Calculated properties

amorphous In-Ga-Zn oxide (In:Ga:Zn = 1:3:2), Zn atom (bonded to 4 O; 3.30 Å from the defect) at an O vacancy (charge 0; the missing O was bonded to 1 In and 2 Ga; nearest metals Ga at 1.6 Å, Ga at 1.8 Å, In at 2.5 Å, Ga at 3.0 Å and Zn at 3.2 Å); LAK on r2SCAN geometries (remark: such values missed their lab check; a learned potential made the glass); C_Q(⁶⁷Zn): -23.3 MHz
4H-SiC, defect pair of an O atom occupying a C lattice site and a Sc atom occupying a Si lattice site (O<sub>C</sub>–Sc<sub>Si</sub>), 4H polytype, charge 0, spin 1/2, on the hexagonal site of C and the quasi-cubic site of Si, about C1 symmetry, nucleus: Si with 4 C at 1.83 to 1.90 Å, 3.06 Å from the atom with the most spin; r2SCAN on HSE06 geometries; Voronoi spin population of the atom: 0.009 electrons
amorphous In-Ga-Zn oxide (In:Ga:Zn = 2:3:1), O atom (neighbours Ga at 1.85 Å (which has 4 O), Zn at 2.02 Å (4 O), Ga at 2.15 Å (6 O), In at 2.17 Å (5 O); 3.77 Å from the defect) at an O vacancy (charge +2; the missing O was bonded to 1 In, 2 Ga and 1 Zn; nearest metals In at 2.0 Å, Ga at 2.0 Å, Zn at 2.2 Å, Ga at 2.4 Å and Ga at 3.4 Å); LAK with a full core hole on r2SCAN geometries (remark: such values missed their lab check; a learned potential made the glass; includes a lasting rearrangement of the glass); shift in the O K-edge absorption threshold with respect to the same atom without the defect: 0.73 eV; O K-edge absorption centroid shift relative to the same atom without the defect: -0.20 eV
a single In adatom at a close-packed step of Ta(110); RPBE (remark: the same calculation in r2SCAN+rVV10 missed its lab check on metal adatoms); adsorption energy at the step foot, relative to the free atom (negative = bound): -2.973 eV
clean In<sub>0.5</sub>Ga<sub>0.5</sub>As(110) surface, etch step *InF + HF(g) → *InF-F + H (on 1 As) (HF splitting its H-F bond; once the site has reacted with 1 HF), 1.46 nm² slab model; HSE06-D3(BJ)//r2SCAN+rVV10 (remark: its k-points omit Γ, so the gap may be too wide; the alloy is an ordered stand-in; the saddle covers only a later part of the step); calculated energy gap E<sub>g</sub> of the thin slab with its surface states at the transition state: 2.00 eV
fluorinated (0001)-oriented alpha-phase Al<sub>2</sub>O<sub>3</sub>, fluorine areal density 10.2×10¹⁴ cm⁻², reaction Al* + F* + HNMe2(g) → Al(NMe2)* + HF(g) at a top Al atom (originally bonded to 3 F and 3 O), on a reconstructed surface, cell area 1.37 nm²; ωB97M-V//r2SCAN+rVV10 (remark: not checked against measurements; the surface has many rebuilt forms, and lower ones may exist); reaction energy of the ligand uptake step: -0.08 eV
amorphous In-Ga-Zn oxide (In:Ga:Zn = 2:1:2), O atom (bonded to 4 In; 3.75 Å from the defect) at an O vacancy (charge +2; the missing O was bonded to 1 In, 1 Ga and 1 Zn; nearest metals Zn at 2.7 Å, Zn at 2.7 Å, Ga at 2.8 Å, In at 3.1 Å and Ga at 3.6 Å); r2SCAN meta-GGA (remark: not checked against measurements; a learned potential made the glass; includes a lasting rearrangement of the glass; without the cell's charged background, about 0.2 eV higher per unit of positive charge; with the core hole its sign may differ); initial-state oxygen 1s core-electron binding energy minus its mean value in the film without defects: 0.16 eV; O 1s binding energy shift in the initial-state approximation, relative to the same atom without the defect: 0.21 eV
amorphous Si<sub>4</sub>O<sub>5</sub>N<sub>2</sub> with one added Ti atom, charge state 0, ground-state site in each structural model, averaged over models; r2SCAN meta-GGA (remark: a learned potential made the glass); Bader charge of Ti: 1.71 e; total spin moment M<sub>tot</sub>: 1 μB
amorphous indium gallium oxide with an atomic In:Ga ratio of 1:2, O atom (bonded to 2 In and 1 Ga; 2.85 Å from the defect) at an O vacancy with one H 2.3 Å away (charge -1; as H on metal; the missing O was bonded to 1 In and 3 Ga; the metals nearest to the vacant site are Ga at 1.6 Å, Ga at 1.7 Å, Ga at 2.3 Å, In at 2.7 Å and Ga at 3.3 Å); HSE06 on r2SCAN geometries (remark: such values missed their lab check; a learned potential made the glass; metals trap two of the electrons, and in HSE06 such forms are almost never as stable as charge +1); nuclear quadrupole coupling constant C_Q of ¹⁷O: 5.19 MHz
homogeneous gas reaction in which RhH(CO)<sub>3</sub> oxidatively adds CH<sub>3</sub>CH<sub>2</sub>I to afford RhH(C<sub>2</sub>H<sub>5</sub>)I(CO)<sub>3</sub>; ωB97X-D3(BJ); d(C–I) of the broken bond in the product: 3.43 angstrom; C-I Mayer BO (cleaved bond, product): 0.00; r(Rh–C) for the bond formed in the product: 2.13 angstrom; Mayer bond order (MBO) of the newly formed Rh–C bond in the product: 0.80; r(Rh–I) for the bond formed in the product: 2.70 angstrom; Mayer bond order (MBO) of the newly formed Rh–I bond in the product: 0.89
HfSiO4 (I41/amd), P on Si's site next to Y on Hf's site, charge -2, atom: P with 3 O at 1.57 to 1.59 Å and 1 Si at 2.30 Å, part of the defect; HSE06 ΔSCF on r2SCAN geometries (remark: such values missed their lab check, which had only other elements); ΔE<sub>B</sub>(P 2p) relative to P_Si (q = +1): -3.16 eV
tetragonal InAlP<sub>2</sub> (indium aluminum phosphide) (P-4m2), As atom occupying an Al lattice site (As<sub>Al</sub>); r2SCAN with HSE06 band edges; no-phonon line energy for electron trapping by the defect in charge state +1: 1.23 eV; relaxation energy for electron capture in charge state +1: 0.24 eV; average phonon energy ⟨ħω⟩ for electron trapping at a defect of charge +1: 37 meV; lower limit on the Huang–Rhys factor for electron capture by a center of charge +1: 6.4; classical barrier for nonradiative electron capture in the +1 charge state: 1.03 eV; emission linewidth at room temperature for electron capture by the +1 charge state: 0.28 eV
the reaction Ni(iPr-amd)* → Ni(CH3CH(CH2)NC(CH3)NCH(CH3)CH3)* + H* on Ni/Si-terminated NiSi(010) (axes b < a < c), iPr-amd: N,N'-diisopropylacetamidinate; r2SCAN+rVV10//rev-vdW-DF2 (remark: the same calculation in rev-vdW-DF2 missed its lab check; the barrier may be too low, as DFT didn't follow the whole path); forward activation barrier from the adsorbed reactant: 1.24 eV
wurtzite GaN, defect pair of a Mg atom occupying a Ga lattice site and a Si atom occupying a Ga lattice site (Mg<sub>Ga</sub>–Si<sub>Ga</sub>), charge-state-specific ground-state geometry; HSE06 hybrid DFT (remark: not checked against measurements); lowest eigenvalue of the elastic dipole tensor in charge state 0 (positive for lattice expansion): -4.7 eV; median of the three elastic dipole tensor eigenvalues for the defect with charge 0 (positive when the crystal tends to expand): -3.7 eV; maximum eigenvalue of the elastic dipole tensor P<sub>ij</sub> for q = 0 (positive = expansive): -2.1 eV
aqueous Ge(OH)<sub>3</sub>-OGe(OH)<sub>3</sub> + HF reaction (Ge–O cleavage, GeO<sub>2</sub> cluster model), microsolvated with 1 extra H2O, 1 mol·L⁻¹ etchant, associative (via adduct); PBE0-D3(BJ)/SMD//B3LYP-D4 (remark: this method missed its lab check; in ωB97M-V/SMD it lies below a neighboring minimum, so is no barrier from that side); G(TS2) − G(separated reactants) for H transfer at 25 °C: 16.5 kJ mol⁻¹
amorphous InGaZnO4 (cooled at 3 K/ps), O atom (neighbours Ga at 1.86 Å (which has 4 O), Ga at 1.98 Å (6 O), In at 2.19 Å (6 O); 2.5 Å from the defect) at interstitial H (charge -1; as H on metal; nearest metals In at 1.8 Å, Zn at 2.5 Å, Ga at 2.9 Å, In at 3.1 Å and Ga at 3.1 Å); r2SCAN meta-GGA (remark: not checked against measurements; a learned potential made the glass; usually not the lowest form at this charge; includes a lasting rearrangement of the glass; without the cell's charged background, about 0.2 eV higher per unit of positive charge; with the core hole its sign may differ); initial-state oxygen 1s core-electron binding energy minus its mean value in the film without defects: -0.46 eV; O 1s binding energy shift in the initial-state approximation, relative to the same atom without the defect: -0.89 eV